formula, symmetry, theory, remark, bulk modulus [GPa]
C2H4N2NiO4, "P2_1/c, no. 14", rVV10, not the ground state, 23